compound	space group	method	remark	result
Hf₂CP	R3m	SevenNet-0 (machine-learned potential)	-	heat of formation -0.6 eV per atom
Zn₂Li₅	R3̄m	LDA	-	atomic volume 15 A^3/atom
SrH2	Fm-3m	PBEsol	without LO-TO splitting	highest phonon wavenumber at q = 0 (without LO–TO splitting) 859 1/cm
TaHf₂C₃	P3̄m1	LDA	-	compression modulus 297 GPa